formula & space group & case & theory & remark & result & experimental value \\
\hline
α-PbO2 & Pbcn & Ga substituting for Pb, 1 in 8 & M06-SX & - & calculated widest gap near the Fermi level 0.961 eV; calculated gap between filled and empty levels 0.961 eV; net spin moment of the cell 1 μB; largest spin moment on one atom 0.470 μB & undoped PbO2 (β, P42/mnm): optical gap 1.7 eV \\
TaNbV2O10 & P1 & - & r²SCAN & - & calculated widest gap near the Fermi level 1.911 eV; calculated gap between filled and empty levels 1.911 eV & - \\
Ga4Se3S & Pmn21 & neutral Ga vacancy (site 4 of 4), 32-atom cell & HSE06+D3(BJ) & doubtful & calculated widest gap near the Fermi level 1.036 eV; net spin moment of the cell 0.500 μB; largest spin moment on one atom 0.071 μB & - \\
La3LuO6 & R-3 & Se incorporated on the O sublattice (site 1 of 2), sublattice concentration 1/24 & HISS & - & calculated widest gap near the Fermi level 5.065 eV; calculated gap between filled and empty levels 5.065 eV & - \\
KNaS & P4/nmm & - & DFT-LDA & - & calculated widest gap near the Fermi level 2.246 eV; calculated gap between filled and empty levels 2.246 eV & - \\
K4Ag2SbBi & Amm2 & - & HSE & - & calculated widest gap near the Fermi level 1.565 eV; calculated gap between filled and empty levels 1.565 eV & - \\
Na3GaF6 & R-3 & Pb incorporated on the Ga sublattice, sublattice concentration 1/4 & HSE & - & calculated widest gap near the Fermi level 3.410 eV; calculated gap between filled and empty levels 1.504 eV; net spin moment of the cell 1 μB; largest spin moment on one atom 0.383 μB & - \\
Cu2HgSiS4 & Pmn21 & Sb incorporated on the Hg sublattice, sublattice concentration 1/4 & GGA-PBEsol & - & calculated widest gap near the Fermi level 0.528 eV; calculated gap between filled and empty levels 0.000 eV & - \\
In3Al3PAs5 & Pm & Si incorporated on the As sublattice (site 3 of 5), sublattice concentration 1/10 & HSE & doubtful & calculated widest gap near the Fermi level 1.031 eV; net spin moment of the cell 0.000 μB; largest spin moment on one atom 0.000 μB & - \\
CuRhSiS4 & Imma & - & r2SCAN0 & - & calculated widest gap near the Fermi level 2.608 eV; calculated gap between filled and empty levels 2.608 eV & - \\
InGa3PAs3 & Pmm2 & Be incorporated on the Ga sublattice (next to 3 As and 1 P), sublattice concentration 1/12 & HSE & - & calculated widest gap near the Fermi level 1.370 eV; calculated gap between filled and empty levels 0.000 eV & - \\
Cs5Br3I2 & C2/m & S substituting for I, 1 in 6 & MS-PBEl & - & calculated widest gap near the Fermi level 2.961 eV; calculated gap between filled and empty levels 1.134 eV & - \\
β-cristobalite SiO2 & I-42d & Zn incorporated on the Si sublattice, sublattice concentration 1/8 & HSE & - & calculated widest gap near the Fermi level 5.171 eV; calculated gap between filled and empty levels 1.320 eV; net spin moment of the cell 2 μB; largest spin moment on one atom 0.385 μB & undoped SiO2 (phase not stated): band gap 9.0 eV (indirect) \\
InGaAs2 & R3 & neutral vacant As site (site 1 of 4), periodic cell with 32 atoms & HSE03 & - & calculated widest gap near the Fermi level 0.436 eV; calculated gap between filled and empty levels 0.000 eV & undoped Ga0.5In0.5As (alloy, F-43m): band gap 0.75 eV \\
ScBiSb2Te6 & R3m & - & HSE06+D3(BJ) & - & calculated widest gap near the Fermi level 0.585 eV; calculated gap between filled and empty levels 0.585 eV & - \\
hexagonal delafossite ScCuO2 & - & - & HLE16 & - & calculated widest gap near the Fermi level 3.117 eV; calculated gap between filled and empty levels 3.117 eV & ScCuO2 (phase not stated): optical gap 3.3 eV \\